formula  space group  method  calculated lowest direct band-gap energy E_dir [eV]
Mg2ZnCdSe4  No. 82  DSH  3.367